Computed values

[DFT-HSE06] ferroelectric orthorhombic hafnia, La_{Hf}, in its lowest form at each charge (remark: not checked against measurements): ΔE^f (q = -1, E_F = E_v, hydrostatic, ΔV/V_0 = -1.5%) = 304 meV, ΔE^f (q = -1, E_F = E_v, hydrostatic, ΔV/V_0 = +1.5%) = -290 meV, E_form(ε_biax = -2%) − E_form(ε_biax = 0), (001) plane, q = -1, E_F = E_V = 532 meV, E_form(ε_biax = +2%) − E_form(ε_biax = 0), (001) plane, q = -1, E_F = E_V = -506 meV, change in defect formation energy at -1% strain under uniaxial stress along [100], charge state -1, Fermi level at the VBM = 59 meV, change in defect formation energy at +1% strain under uniaxial stress along [100], charge state -1, Fermi level at the VBM = -56 meV
[DFT-HSE06] 3C-silicon carbide, N_{C}, in its lowest form at each charge (remark: not checked against measurements): ΔE^f (q = +1, E_F = E_v, hydrostatic, ΔV/V_0 = -1.5%) = -62 meV, ΔE^f (q = +1, E_F = E_v, hydrostatic, ΔV/V_0 = +1.5%) = 60 meV, E_form(ε_biax = -2%) − E_form(ε_biax = 0), (001) plane, q = +1, E_F = E_V = -28 meV, E_form(ε_biax = +2%) − E_form(ε_biax = 0), (001) plane, q = +1, E_F = E_V = 253 meV, change in defect formation energy at -1% strain under uniaxial stress along [110], charge state +1, Fermi level at the VBM = 40 meV, change in defect formation energy at +1% strain under uniaxial stress along [110], charge state +1, Fermi level at the VBM = 68 meV